DFT results

Formula  Case  Functional  Result
WS2  two-dimensional crystal, biaxial in-plane strain ε = +1%  GFN1-xTB (tight binding)  calculated bandgap 0.00 eV
CdI2-type FeI2  -  PBEsol  total magnetic moment per atom 0.00 μB per atom